When Ge diffusion along the Σ5 (310)[001] symmetric tilt grain boundary in fcc Au is calculated with DFT (PBEsol) (remark: the same calculation in r2SCAN missed its lab check; may depend on the cell's width), the relative energy of the Ge interstitial or interstitialcy, referenced to the most stable Ge state there is 0.33 eV.